First-principles data

Mg3Si4B6F40 in #147, gap: G0W0, wavelength: 150, thickness: 500 by G0W0@r2SCAN → calculated G₀W₀ quasiparticle gap to which the spectrum is aligned 13.94 eV